Computed values

## LuSc3N2O3 (No. 8)
LDA results
calculated band gap: 1.64 eV

## SiGe (Amm2)
B1WC results
calculated band gap: 1.18 eV
experiment: Si0.5Ge0.5 (alloy, amorphous): optical gap = 1.45 eV (film, hydrogenated a-Si,Ge:H, about 50 at.% Ge, glow discharge, Tauc plot)

## Zr3S3SeTe2 (Cm), +3% biaxial strain in the (001) plane
rVV10 results
calculated band gap: 0.00 eV

## RhCuAl3 (I4mm), on the lattice of AgCuAl3
HSE06 results
calculated band gap: 0.00 eV

## MgCd4Te5 (No. 160), +2.25% uniaxial strain along [1-100], other dimensions held
HSE06 results
calculated band gap: 1.60 eV

## Be2Zn3S2Te3 (No. 160)
PBE0+SOC results
calculated band gap: 1.93 eV

## SiGeN2O (P1)
DD-r2SCANH results
calculated band gap: 6.44 eV

## O1-nickel(IV) oxide
r2SCAN+D3(BJ) results
calculated band gap: 1.31 eV

## Ti6Mn3Al2Tl (No. 65)
HISS+SOC results
calculated band gap: 0.00 eV

## Ga4N3P (No. 8)
SCAN+rVV10 results
calculated band gap: 0.00 eV

## Li2AgAuTiS4 (No. 23)
SG4 results
calculated band gap: 1.30 eV

## LiNbOsSn (No. 216)
M11 results
calculated band gap: 5.29 eV